Calculated properties

According to LDA, monoclinic Ge3Si3Ta2W (C2) (remark: doubtful: it includes the strain energy of another functional's geometry) has a formation energy per atom of -0.3 eV/atom. At the HSEsol level, a (100) slab of tetragonal Sn2YZn (P4/nmm) (d_slab = 8.6 Å) shows a theoretical band gap E_g of 0.0 eV.